Computed values

Q: What does SCAN give for orthorhombic Zn₅SSe₂Te₂ (No. 44) (-0.8% uniaxial strain along [100])?
A: The calculated smallest direct gap is 1.380 eV.